Simulation summary

We ran PBE on the (010) surface of TiGeSi (Imm2) (5.2 Å film) and found that its avg. NN distance rNN is 2.652 Å, its extent of the slab's atomic coordinates along the surface normal is 3.537 Å and its minimum interatomic distance is 2.619 Å.
When monoclinic In₅AlP₆ (Pm) is calculated with PBE, the directional harmonic mean hole mass ⟨1/mh*⟩⁻¹ is 0.154 m₀.